Calculated properties

[r2SCAN] Tl11AuPa4F32 (thallium gold protactinium fluoride) (space group P1), (110) slab (remark: perhaps lowered by a distortion): surface energy per unit area = 0.19 J m-2